Formula & Symmetry & System & Theory & Remark & Result \\
\hline
In-Ga-O in the amorphous phase (In:Ga at. ratio 1:5) & - & Ga atom (bonded to 5 O; 3.50 Å from the defect) at an O vacancy with two H 4.2 and 7.2 Å away (charge +2; as one H on metal and a hydroxyl; the missing O was bonded to 3 Ga; the metals nearest to the vacant site are Ga at 1.9 Å, Ga at 2.2 Å, Ga at 2.3 Å, Ga at 3.0 Å and Ga at 3.0 Å) & HSE06 on r2SCAN geometries & such values missed their lab check; a learned potential made the glass & gallium-71 quadrupolar coupling C_Q 16.5 MHz \\
gaseous ZnH(iPr) & - & name: hydrido(isopropyl)zinc & binary-encounter-Bethe (BEB) theory on Hartree-Fock orbitals with an ωB97M-V threshold & this method missed its lab check & peak total electron-impact ionisation cross-section 11.5 Å² \\
hydroxyl-covered (0001) face of alpha-Al$_{2}$O$_{3}$ bearing 15.3 bridged OH groups per square nanometre & - & C atom (in a molecule with no bond to the surface; bonded to 2 H and 2 C; one of 2 alike) of intact adsorbed BuPO3H2, surface concentration Γ = 0.73 nm⁻² & HSE06 ΔSCF on r2SCAN+rVV10 geometries & not checked against measurements & core-level C 1s binding-energy shift (relative to C bonded to 2 H and 2 C in gaseous BuPO3H2, a mean over 2 such atoms) -0.96 eV \\
surface reaction MoO$_{2}$Br$_{2}$_ads → MoO$_{2}$Br_ads + Br_ads on Mo(321) with 5.4 × 10¹⁴ cm⁻² of preadsorbed Al & - & lateral cell area: 1.11 nm² & harmonic transition-state theory on optB88-vdW//rev-vdW-DF2 & the same calculation in rev-vdW-DF2 missed its lab check on clean surfaces' barriers; may be too fast, as any rise to the separated fragments isn't counted & log10 of the reaction probability per incident gas molecule at 300 °C 0.0 \\
fluorinated β-Ga$_{2}$O$_{3}$(010) with 11.6 F/nm² & - & ligand transfer F* + B(CH3)3 → CH3* + BF(CH3)2, which hands CH3 to a top Ga atom (originally bonded to 3 F and 2 O), A = 1.37 nm² per surface cell & r2SCAN+rVV10 & the surface is metastable, as it has a lower form & zero-point energy correction to the activation barrier, relative to the adsorbed state -0.01 eV; ZPE correction to the transition-state energy (vs. separated reactants) 0.00 eV; zero-point energy correction to the pre-reaction adsorption energy 0.01 eV; zero-point correction to ΔE$_{r}$, non-interacting reactants to non-interacting products 0.02 eV \\
ordered Hf$_{0.5}$Zr$_{0.5}$O$_{2}$ & Pc & (v$_{\mathrm{O}}$ + W$_{\mathrm{Hf}}$) complex, polar orthorhombic phase, Hf and Zr in alternate (001) planes, charge 0, spin 1, on the O site with 2 Hf and 2 Zr at a mean 2.19 Å, about C1 symmetry, nucleus: Zr with 7 O at 2.04 to 2.29 Å, 3.46 Å from the atom with the most spin & HSE06 & hardly checked against measurements for such a metal; the isotropic part is numerically unsure by about 3 MHz; the isotropic part lacks core polarization & smallest-magnitude principal value of the ⁹¹Zr hyperfine tensor -4.96 MHz; intermediate-magnitude principal value of the ⁹¹Zr hyperfine tensor -5.56 MHz; largest-magnitude principal value of the ⁹¹Zr hyperfine tensor -6.27 MHz \\
Ge(110), with one H on each top Ge atom & - & etch step (*Ge)(*GeH)2GeH + HF(g) + H2O(g) → (*GeH)2GeHF + *GeH + H2O(g) (HF breaking the Ge-Ge back bond, with H2O as the proton's relay), 1.36 nm² cell & RPBE//r2SCAN+rVV10 & not checked against measurements & total adsorption energy of the two co-adsorbed reactants (negative for exothermic adsorption) -0.27 eV; reaction energy ΔE$_{r}$ (free reactants → free products) 0.35 eV; final-state energy relative to the separated reactants (products still adsorbed) 0.75 eV; energy required to desorb the volatile reaction product -0.41 eV \\
gallium nitride (GaN) & P6$_{3}$mc & brittle cleavage along a (10$\bar{1}$0) sheet of P solutes occupying N lattice sites, WZ phase, P coverage of the plane 1.51 nm⁻² = 1 per 4 primitive surface cells, cell charge q = 0, interlayer distance at the cut 1.84 Å, both surfaces Ga–N terminated & r2SCAN & - & unrelaxed W$_{sep}$ at large separation 4.487 J/m2 \\